DFT results

hexagonal HoZnPO (space group #186) by r²SCAN → bulk modulus 113 GPa
Cr4C3N (space group Fmm2) by r²SCAN → magnetic moment 0.00 μB/atom
monoclinic Sc6Hf4C8Bi (space group #10) by r²SCAN → bulk modulus 142 GPa
orthorhombic ordered In1.5Al0.5O3 (space group #62) by HSE06 → volume 12.6 Å³/atom
rhombohedral InB4O6 (space group #148) by r²SCAN → magnetic moment 0.00 μB/atom
triclinic Sr10PbBi4HfO24 (space group #2) by r²SCAN → bulk modulus 116 GPa
tetragonal HfTa2MoRe4 (space group #139) by r²SCAN → magnetic moment 0.00 μB/atom
rhombohedral Zr4Mn3Fe3Co2 (space group #166) by r²SCAN → volume 15.2 Å³/atom